DFT results

## antiperovskite Ca3PbO in Pm-3m
PBEsol results
bulk modulus B: 57 GPa

## ordered InTe0.5Se0.5 in P4/mmm
LDA results
bulk modulus B: 51 GPa